- Pd3Cu3Sn2 (space group R3m): PBEsol N(E) within ~0.2 eV of EF 0.347 states/eV per atom
- hexagonal close-packed Pb: r2SCAN N(E) within ~0.2 eV of EF 0.521 states/eV per atom
- ordered Hf0.4Ti0.6N (space group C2/m), under biaxial strain of -1% in the (001) plane: PBEsol N(E) within ~0.2 eV of EF 0.390 states/eV per atom, energy relative to the unstrained structure 4.023 meV atom⁻¹, direction-averaged in-plane stress σip (positive for tension) -6.040 GPa
- PbCdTe2 (space group P4/mmm), at 1.5 GPa: LDA N(E) within ~0.2 eV of EF 0.247 states/eV per atom, avg. Fermi velocity vF 5.087 10⁵ m/s
- NiAs-type NbS, under biaxial strain of +1% in the (0001) plane: PBEsol N(E) within ~0.2 eV of EF 0.653 states/eV per atom, avg. Fermi velocity vF 5.210 10⁵ m/s, energy relative to the unstrained structure 2.573 meV atom⁻¹, direction-averaged in-plane stress σip (positive for tension) 2.857 GPa
- Hf2ZrNbN4 (space group P2/m), under biaxial strain of -1.2% in the (001) plane: PBE N(E) within ~0.2 eV of EF 0.359 states/eV per atom, energy relative to the unstrained structure 4.876 meV atom⁻¹, direction-averaged in-plane stress σip (positive for tension) -5.723 GPa
- Fe4CoNi (space group Pm): vdW-DF-C09 N(E) within ~0.2 eV of EF 0.928 states/eV per atom, degree of spin polarisation around EF -36.87 %, largest local magnetic moment (spin contribution) 2.515 μ_B
- Fe2PtPd (space group Pmmm): RPBE N(E) within ~0.2 eV of EF 0.634 states/eV per atom, avg. Fermi velocity vF 4.528 10⁵ m/s, degree of spin polarisation around EF -47.88 %, largest local magnetic moment (spin contribution) 2.971 μ_B
- ordered Sn0.5Ge0.5 (space group R3m): PBE N(E) within ~0.2 eV of EF 0.115 states/eV per atom
- FeCoPd2 (space group F-43m): r2SCAN N(E) within ~0.2 eV of EF 0.937 states/eV per atom, avg. Fermi velocity vF 3.034 10⁵ m/s, degree of spin polarisation around EF -73.75 %, largest local magnetic moment (spin contribution) 3.297 μ_B
- FeSb2 (space group I4/mcm): LDA (remark: not the ground state) N(E) within ~0.2 eV of EF 1.012 states/eV per atom, degree of spin polarisation around EF -47.65 %, largest local magnetic moment (spin contribution) 1.822 μ_B
- Mn6InGaC2 (space group P4/mmm), under biaxial strain of -3% in the (001) plane: AM05 N(E) within ~0.2 eV of EF 0.719 states/eV per atom, degree of spin polarisation around EF -41.21 %, largest local magnetic moment (spin contribution) 2.542 μ_B
- NaBa3N (space group P63/mmc): LDA N(E) within ~0.2 eV of EF 0.656 states/eV per atom
- Ga2NP (space group P3m1): MS2 N(E) within ~0.2 eV of EF 0.069 states/eV per atom
- CoAl (space group R-3m), +2% biaxial strain in the (0001) plane: LAK N(E) within ~0.2 eV of EF 0.506 states/eV per atom, avg. Fermi velocity vF 4.567 10⁵ m/s, degree of spin polarisation around EF -45.91 %, largest local magnetic moment (spin contribution) 1.579 μ_B
- LiMg2Pt (space group Fm-3m): TPSS N(E) within ~0.2 eV of EF 0.364 states/eV per atom, avg. Fermi velocity vF 8.266 10⁵ m/s
- Mn3Si (space group Fm-3m): r2SCAN N(E) within ~0.2 eV of EF 0.450 states/eV per atom, avg. Fermi velocity vF 2.850 10⁵ m/s, degree of spin polarisation around EF -89.15 %, largest local magnetic moment (spin contribution) 1.700 μ_B; vs measured: ordered moment = 1.72 μB (DO3, for Mn, B site)
- TaWN2 (space group P3m1), +2% axial strain in the [0001] direction: WC N(E) within ~0.2 eV of EF 0.806 states/eV per atom, avg. Fermi velocity vF 2.538 10⁵ m/s
- NbS2 (space group R3m), at 8 gigapascals: GFN1-xTB (tight binding) N(E) within ~0.2 eV of EF 1.208 states/eV per atom, avg. Fermi velocity vF 1.533 10⁵ m/s
- NbWO5 (space group Amm2), under biaxial strain of -1.2% in the (001) plane: PBE N(E) within ~0.2 eV of EF 0.439 states/eV per atom, energy relative to the unstrained structure 5.605 meV atom⁻¹, direction-averaged in-plane stress σip (positive for tension) -5.779 GPa
- VTaC2 (space group R-3m): PBEsol N(E) within ~0.2 eV of EF 0.404 states/eV per atom, avg. Fermi velocity vF 4.956 10⁵ m/s
- Ti2ZrMoSi4 (space group Pmm2): PBE N(E) within ~0.2 eV of EF 0.646 states/eV per atom
- D022 VPd3, under biaxial strain of +2.4% in the (001) plane: PBEsol N(E) within ~0.2 eV of EF 0.844 states/eV per atom, avg. Fermi velocity vF 2.803 10⁵ m/s, degree of spin polarisation around EF 25.97 %, largest local magnetic moment (spin contribution) 0.408 μ_B, energy relative to the unstrained structure 13.09 meV atom⁻¹, direction-averaged in-plane stress σip (positive for tension) 6.016 GPa
- Ti2CSn MAX phase (space group P63/mmc): PW91 N(E) within ~0.2 eV of EF 0.473 states/eV per atom
- ordered Hf0.25Ti0.75N (space group P4/mmm): PBE N(E) within ~0.2 eV of EF 0.425 states/eV per atom
- Ti3CN2 (space group P-3m1), +1.5% biaxial strain in the (0001) plane: r2SCAN N(E) within ~0.2 eV of EF 0.387 states/eV per atom, energy relative to the unstrained structure 8.148 meV atom⁻¹, direction-averaged in-plane stress σip (positive for tension) 8.830 GPa
- Pb2AuSbS4 (space group Pmmm), at 1.5 gigapascals: PBE N(E) within ~0.2 eV of EF 0.159 states/eV per atom
- WPtS4 (space group P2/m), at 6 gigapascals: PBE N(E) within ~0.2 eV of EF 0.473 states/eV per atom
- NaLiNbO2 (space group P3m1): revTPSS N(E) within ~0.2 eV of EF 0.348 states/eV per atom
- PbSe (space group P63/mmc): LDA N(E) within ~0.2 eV of EF 0.073 states/eV per atom, total energy with respect to the Cmcm structure 16.42 meV atom⁻¹
- B20 NiSi: LDA N(E) within ~0.2 eV of EF 0.322 states/eV per atom
- SiC (space group Pmm2), +1.2% biaxial strain in the (010) plane: GFN1-xTB (tight binding) N(E) within ~0.2 eV of EF 0.210 states/eV per atom, energy relative to the unstrained structure 3.227 meV atom⁻¹, direction-averaged in-plane stress σip (positive for tension) 3.704 GPa